According to PBEsol, a (001) slab of europium sulphide in Fm-3m, cubic (11.4 Å slab) has an E_surf of 0.6 J/m².
At the LDA level, a neutral Zn vacancy in Mg2CdZnO4 in Pmm2 (32-atom cell) (remark: doubtful: the moment doesn't fit the electron count, so bands are partly filled on this k-mesh) shows a calculated largest spacing between adjacent energy levels near the Fermi level of 1.836 eV and a calculated electronic gap between occupied and empty levels of 0.000 eV.
At the LDA level, NbS2ScSe2 in C2/m, monoclinic shows an electronic DOS in a window of about ±0.2 eV centered on the Fermi energy of 0.233 states/eV per atom.
According to PBE, a neutral missing aluminum atom (next to 4 Al, 4 In and 4 Zr) in Al3In3Zr2 in P-4m2, tetragonal (32-site supercell) has a mean outward displacement of first-shell atoms from the defect site of -0.032 angstrom and a maximum atomic displacement in the host lattice of 0.168 angstrom.
At the rVV10 level, a silver-for-cobalt substitution in CoH2O2 in C2/m, monoclinic (substituted fraction x = 1/6) shows an energy of substitution of 1.2 eV.
According to rev-vdW-DF2, AlScSe3 in P3m1, trigonal has an enthalpy of formation of -1.3 eV atom⁻¹.
According to HSE06@PBE, a (11-20) slab of GaIn2P3 in P3m1, trigonal (6.1 Å slab) has a calculated smallest valence-to-conduction band gap at the same k-point of 1.511 eV.
According to WC, dhcp aluminium has an electronic DOS in a window of about ±0.4 eV centered on the Fermi energy of 0.412 states/eV per atom.
According to HSE06, a neutral missing lead atom in C4PbSi3 in Pmm2, orthorhombic (32-site supercell) has a total spin magnetic moment of the cell of 1.999 μ_B and a largest atomic spin magnetic moment of 0.380 μ_B.
At the PBE level, a (100) slab of GeSiTi2 in C2/m, monoclinic (6.6 Å slab) shows an electronic DOS in a window of about ±0.2 eV centered on the Fermi energy of 0.682 states/eV per atom.
According to HSE06@PBE, AlAs2GaInSb in C2, monoclinic has a calculated bandgap of 0.9 eV.
At the PBEsol level, a (11-20) film of AuPd (around 8 Å thick, {110} surface in the parent cubic setting, substitutional Pt on the outermost Pd sites) shows an electron work function of 5.3 eV.
At the r2SCAN level, NiSbS in P213 shows an electronic DOS in a window of about ±0.4 eV centered on the Fermi energy of 0.452 states/eV per atom.
At the LDA level, CoCuTi2 in P21/m, monoclinic shows a lattice parameter a of 6.106 angstrom, a lattice parameter b of 3.012 angstrom, a unit cell dimension c of 6.416 angstrom, a mass density of 6.975 g/cm^3, a mean nearest-neighbour (NN) spacing of 2.396 angstrom and a lattice parameter β (conventional cell) of 118.3 deg.
At the PBEsol level, a (100) slab of ferroelectric orthorhombic hafnium(IV) oxide (10.4 Å slab) shows a mean nearest-neighbour (NN) spacing of 1.991 angstrom, a height difference between the highest and lowest nuclei in the film of 10.10 angstrom and a minimum nearest-neighbour distance of 1.949 angstrom.
At the HSE06 level, a chlorine-for-sulfur substitution (site 1 of 5) in a sheet of S10Sn4Ti (x_Cl = 5%) (remark: doubtful) shows a total spin magnetic moment of the cell of 0.000 μ_B and a largest atomic spin magnetic moment of 0.000 μ_B.
According to PET-OMat-S+D3(BJ) (machine-learned potential), a (001) slab of monoclinic disilver carbonate (9.8 Å slab) has an E_surf of 0.6 J/m².
According to PBE, In5GaAs6 in Cm has a V/N of 29 A^3/atom.
At the PBE+D3(BJ) level, a neutral sulfur-on-molybdenum antisite in MoS4Ti in P-6m2, hexagonal (24-site supercell) shows an electronic DOS in a window of about ±0.4 eV centered on the Fermi energy of 0.379 states/eV per atom.
According to MACE-MPA-0+D3(BJ) (machine-learned potential), neutral interstitial copper in wolframite indium orthotantalate (24-atom cell, μi = μi(pure element)) has an E_f of 3.1 eV.
According to rev-vdW-DF2, a sheet of orthorhombic GeS in Pnma (3 layers) has a mean nearest-neighbour (NN) spacing of 2.440 angstrom, a thickness d from the bottommost to the topmost atom of 13.12 angstrom and an average layer spacing d_avg of 5.252 angstrom.
At the PET-OMat-S (machine-learned potential) level, AgAs2CoSr in P4/nmm, tetragonal (remark: without LO-TO splitting) shows a highest phonon wavenumber at q = 0 (without LO–TO splitting) of 250 cm^-1.
According to PBEsol, a nickel-for-cobalt substitution in Co4NbTa in F-43m, cubic (substituted fraction x = 1/16) (remark: doubtful) has a total spin magnetic moment of the cell of 0.549 μ_B.
At the r2SCAN level, a gallium-for-aluminum substitution in scandium orthoaluminate in R3c, rhombohedral (substituted fraction x = 1/8) shows a lattice parameter a of 5.090 angstrom, a unit cell dimension c of 13.23 angstrom, an average of the 6 shortest interatomic distances from the doping site of 1.987 angstrom and a change in average atomic volume of 1.284 %.